A surface Ta atom (bonded to H and 10 Ta, and to C and Al of the adsorbate; 0.1 Å above the adsorbate-free surface's top heavy atom) beside reacted AlMe3 (split into C2H5Al (on Ta), H (on Ta) and CH3 (on Ta)) on bare Ta(110) slab (θ = 0.81 nm⁻²) was studied in r2SCAN ΔSCF on r2SCAN+rVV10 geometries (remark: its lab check passed, but had no case like this; other products may be lower), where its Ta 4f7/2 core-level binding energy relative to E_F (calibrated against one experimental peak) equals 22.27 eV, its Ta 4f7/2 chemical shift referenced to the substrate's own Ta 4f7/2 line equals 0.70 eV, its initial-state contribution to the Ta 4f7/2 core-level shift relative to the substrate peak equals 0.78 eV and its final-state (screening) contribution to the Ta 4f7/2 binding energy shift from the substrate line equals -0.08 eV.